First-principles data

MACE-MPA-0 (machine-learned potential) gives Hf₇TaC₅ in Cm, monoclinic a GH of 98.98 GPa, a Young's modulus (Voigt–Reuss–Hill average) of 253.2 GPa, a Γ-point frequency of the computational cell's topmost phonon branch of 587.2 cm^-1 and a formation energy referenced to the R-3m phases of Hf₈C₅ and Ta₈C₅ of -1.818 meV per atom.